DFT results

## additional O atom in a-Ti60Ni40, in one cell, at the highest saddle of the easiest endless path, with nearby atoms Ti 1.88, Ti 1.94, Ti 1.97, Ni 2.17 Å away
r²SCAN results
remark: a learned potential made the glass
imaginary vibrational frequency of O in the fixed host, lowest of three modes: 194 cm-1
O vibrational frequency (host atoms fixed, middle of three modes): 480 cm-1
wavenumber of the highest of three localised oxygen modes in a rigid host: 542 cm-1